When fcc Rh Σ5 (210)[001] symmetric tilt grain boundary with S segregant (1.24 solutes per nm² of boundary) is calculated with r²SCAN (remark: this method missed its lab check), the energy change on moving the solute from its most stable bulk Rh site to the most stable segregation site (negative if bound) is -1.81 eV.